DFT results

A (10-10) slab of Ti3CN2 (space group P-3m1, No. 164) (7.9 Å film) was studied in DFT (PBE), where its work function equals 3.89 eV.
Within DFT (PBE), zinc substituting for platinum (Zn_Pt) in MnP-type PtSi (1 in 16) is found to have a density of states within about 0.4 eV of the Fermi level of 0.274 states/eV per atom.
Neutral antimony on the selenium site (Sb_Se) in a sheet of Sb2SeTe2 (35-atom cell, from the pure elements) was studied in SevenNet-l3i5 (machine-learned potential), where its formation energy equals 0.70 eV.
A (001) slab of NiLaSi2 (space group Cmcm, No. 63) (8.2 Å film) was studied in DFT-LDA, where its density of states within about 0.2 eV of the Fermi level equals 0.635 states/eV per atom.